Simulation summary

| Crystal | Space group | Case | Method | Remark | Bader charge of the Mo atom (defect charge +1) [e] |
|---|---|---|---|---|---|
| alpha-SnO | P4/nmm | interstitial Mo | r²SCAN+rVV10 | this charge state isn't settled | 1.41 |